DFT results

amorphous HfO2 surface with OH at an areal density of 6.7 nm⁻², N atom (in C8H24N4Ta; bonded to 2 C and Ta; one of 3 alike) of the adsorbed product of the step O-H* + Ta(NMe2)5 → O-Ta(NMe2)4* + HNMe2, at a coverage of 0.84/nm²; PBEsol ΔSCF on r2SCAN+rVV10 geometries (remark: its lab check passed, but had no case like this; one small patch, and a learned potential made the glass; the product may have lower forms); N 1s binding energy (referenced to the vacuum level of the adsorbate-free surface, calibrated to one measured line) 402.86 eV
unmodified tantalum (110), ordered monolayer of C6H6O (R-OH → RO* + ½ H2, R = phenyl), packing density 3.72 molecules/nm², 2 per supercell; rev-vdW-DF2 (remark: not checked against measurements; a ring has leant over, and binds through its carbons); ΔE_rxn per molecule (vs uncoated surface + gas, negative if favourable) -2.86 eV; areal reaction energy ΔE/A (uncoated surface and gas as reference, ΔE < 0 favorable) -10.6 eV/nm²
amorphous oxide of In and Zn in the atomic ratio 1:2, Zn atom (bonded to 4 O; 3.30 Å from the defect) at an O vacancy holding one H (charge +1; as H on metal; the missing O was bonded to 3 In and 2 Zn; nearest metals Zn at 1.9 Å, In at 2.1 Å, In at 2.5 Å, In at 2.7 Å and Zn at 2.7 Å); DFT (r2SCAN) (remark: such values missed their lab check; a learned potential made the glass); ⁶⁷Zn quadrupolar coupling constant C_Q -8.8 MHz; quadrupolar asymmetry 0.64
amorphous oxide of Ga and Zn in the atomic ratio 1:1, Zn atom (bonded to 4 O; 2.54 Å from the defect) at interstitial H (charge -1; as a hydroxyl; nearest metals Zn at 2.5 Å, Ga at 2.5 Å, Zn at 2.5 Å, Ga at 2.6 Å and Ga at 3.0 Å); HSE06 on r2SCAN geometries (remark: such values missed their lab check; a learned potential made the glass; metals trap two of the electrons; includes a lasting rearrangement of the glass); ⁶⁷Zn quadrupolar coupling constant C_Q -24.5 MHz
3C-SiC, Ga at the Si position, 3C polytype, charge 0, spin 1/2, about C3v symmetry, nucleus: Si with 4 C at 1.87 to 1.89 Å, 4.9 Å from the atom with the most spin, mean of 3 alike; hybrid DFT (HSE06) (remark: the isotropic part lacks core polarization); Fermi-contact hyperfine coupling a for silicon-29 3.49 MHz; ²⁹Si anisotropic hyperfine parameter b (with A∥ = a + 2b) -2.04 MHz
RhAl in #221, stretched along [100], otherwise unconstrained; DFT (r2SCAN) (remark: past the first instability in r2SCAN); separation of the neighboring rhodium atoms pulled apart most under tensile loading to 57.5% strain 4.688 Å; separation of the neighboring rhodium atoms pulled apart most under tensile loading to 60% strain 4.762 Å; separation of the neighboring rhodium atoms pulled apart most under tensile loading to 62.5% strain 4.837 Å
Mo(110) (clean surface), surface Mo atom (bonded to 10 Mo, and to 2 C of the adsorbate; 0.1 Å above the adsorbate-free surface's top heavy atom; one of 3 alike) beside the adsorbed product of the step CoCp2 → Co(C5H5)* + C5H5*, at a coverage of 0.89/nm²; r2SCAN+rVV10 (remark: the product may have lower forms); minimum Mo–Mo bond length 2.70 Å; max. Mo-Mo bond distance 3.24 Å; smallest r(Mo–C) to the adsorbed species 2.38 Å; d_max(Mo–C) to the adsorbate 2.55 Å
Sn-substituted Ruddlesden-Popper Sr5Ti4O13 (1 Sn on Ti sites per 2 f.u.), stress-free, space group P1, the ideal Ruddlesden-Popper cell's axes a ≤ b, single domain at 0 K and fixed strain; DFT (PBEsol) (remark: the same calculation in r2SCAN+rVV10 missed its lab check; a very soft mode makes the permittivity uncertain along one axis; functionals disagree on whether it's polar; the cell is polar, so this may be a frozen ferroelectric's response); smallest principal component of the static permittivity tensor 52.5; second-largest eigenvalue of the total (electronic + ionic) dielectric tensor 334; maximum principal static relative permittivity 429